Calculated properties

## wurtzite-phase Al0.67Sc0.33N (0001) layer between two grounded Ti-terminated TiN (111) contacts, 8 cation planes thick, ordered alloy with zigzag chains of the rarer cation, rock-salt TiN strained to fit the film, abrupt single-domain model, with 1/3 N removed for each outermost cation at its top interface, polarized toward the top interface, at the interface that the polarization points away from
r2SCAN+rVV10 results
remark: not checked against measurements; the electrode is strained by up to 5.6%
distance between the film's outermost cation plane and the first electrode plane: 2.46 Å
interface-plane rumpling on the electrode side: 0.08 Å
net Bader charge on the half of the electrode adjacent to the interface: 5.68 e/nm²
avg. Bader charge, outermost film N: -2.19 e
maximum height of the film's N atoms above its outermost cation plane: 0.84 Å

## a shorted capacitor of wurtzite Al0.67Sc0.33N (0001) between Si-ended CoSi2(111) electrodes, 8 cation planes thick, ordered alloy with zigzag chains of the rarer cation, fluorite-type CoSi2 strained to fit the film, abrupt single-domain model, at the interface that the polarization points away from
r2SCAN+rVV10 results
remark: not checked against measurements; an electrode reconstructed
distance between the film's outermost cation plane and the first electrode plane: 2.30 Å
interface-plane rumpling on the electrode side: 0.25 Å
net Bader charge on the half of the electrode adjacent to the interface: 5.02 e/nm²
avg. Bader charge, outermost film N: -2.18 e
maximum height of the film's N atoms above its outermost cation plane: 0.76 Å

## orthorhombic (Pca2_1) Hf0.5Zr0.5O2(001) ferroelectric capacitor with O-terminated RuO2(100) electrodes at zero bias, 4 cation planes thick, ordered alloy, rutile RuO2 strained to fit the film, abrupt single-domain model, polarization counted from cubic fluorite, polarity named as it started, at the interface that the polarization points toward
r2SCAN+rVV10 results
remark: not checked against measurements; the film distorted out of its phase; the film reconstructed here
distance between the film's outermost cation plane and the first electrode plane: 1.60 Å
interface-plane rumpling on the electrode side: 0.51 Å
net Bader charge on the half of the electrode adjacent to the interface: -1.63 e/nm²
avg. Bader charge, outermost film O: -1.12 e
maximum height of the film's O atoms above its outermost cation plane: 1.33 Å

## wurtzite-structured AlN(0001) thin film with ruthenium (0001) top and bottom electrodes shorted together, 6 cation planes thick, hcp Ru strained to fit the film, abrupt single-domain model, at the interface that the polarization points toward
r2SCAN+rVV10 results
remark: not checked against measurements
distance between the film's outermost cation plane and the first electrode plane: 2.50 Å
interface-plane rumpling on the electrode side: 0.04 Å
net Bader charge on the half of the electrode adjacent to the interface: -5.52 e/nm²
avg. Bader charge, outermost film N: -2.38 e
maximum height of the film's N atoms above its outermost cation plane: -0.63 Å

## a shorted capacitor of tetragonal (P4mm) BaTiO3 (001) between IrO2-ended SrIrO3(001) electrodes, 17 cation planes thick, ending in BaO, cubic perovskite SrIrO3 strained to fit the film, abrupt single-domain model, at the interface that the polarization points toward
r2SCAN+rVV10 results
remark: not checked against measurements
distance between the film's outermost cation plane and the first electrode plane: 2.04 Å
interface-plane rumpling on the electrode side: 0.23 Å
net Bader charge on the half of the electrode adjacent to the interface: -1.70 e/nm²
avg. Bader charge, outermost film O: -1.18 e
maximum height of the film's O atoms above its outermost cation plane: -0.14 Å

## wurtzite-phase Zn0.67Mg0.33O (0001) layer between two grounded Nb-terminated NbN (111) contacts, 8 cation planes thick, ordered alloy with zigzag chains of the rarer cation, rock-salt NbN strained to fit the film, single domain, at the interface that the polarization points away from
r2SCAN+rVV10 results
remark: not checked against measurements; an interface reacted
distance between the film's outermost cation plane and the first electrode plane: 2.48 Å
interface-plane rumpling on the electrode side: 0.20 Å
net Bader charge on the half of the electrode adjacent to the interface: 7.56 e/nm²
avg. Bader charge, outermost film O: -1.36 e
maximum height of the film's O atoms above its outermost cation plane: 1.70 Å

## shorted BaTiO3-based FeCAP (P4mm phase, (001) orientation) with Rh(001) electrodes, 16 cation planes thick, ending in TiO2 below and BaO above, fcc Rh strained to fit the film, abrupt single-domain model, polarized toward the top interface, at the interface that the polarization points away from
r2SCAN+rVV10 results
remark: not checked against measurements
distance between the film's outermost cation plane and the first electrode plane: 2.12 Å
interface-plane rumpling on the electrode side: 0.00 Å
net Bader charge on the half of the electrode adjacent to the interface: 1.03 e/nm²
avg. Bader charge, outermost film O: -1.16 e
maximum height of the film's O atoms above its outermost cation plane: 0.09 Å

## LaNiO3(001)/Pca2_1-ZrO2(001)/LaNiO3(001) heterostructure in short circuit with LaO electrode termination at both interfaces, 8 cation planes thick, cubic perovskite LaNiO3 strained to fit the film, abrupt single-domain model, polarization counted from cubic fluorite, at the interface that the polarization points away from
r2SCAN+rVV10 results
remark: not checked against measurements; the electrode is strained by up to 5.7%; an electrode reconstructed
distance between the film's outermost cation plane and the first electrode plane: 2.74 Å
interface-plane rumpling on the electrode side: 0.95 Å
net Bader charge on the half of the electrode adjacent to the interface: 2.29 e/nm²
avg. Bader charge, outermost film O: -1.32 e
maximum height of the film's O atoms above its outermost cation plane: 1.20 Å